DFT results

formula & symmetry & case & method & remark & energy of substitution [eV] \\
\hline
SrPd3O4 & Pm-3n & F substituting for O, 1 in 16 & SevenNet-l3i5 (machine-learned potential) & - & -0.73 \\
zirconium diselenide (ZrSe₂) & P-3m1, trigonal & antimony incorporated on the selenium sublattice, under +0.75% of biaxial strain in the (0001) plane, 1 in 18 & LDA & doubtful: it includes the strain energy of another functional's geometry & 2.23 \\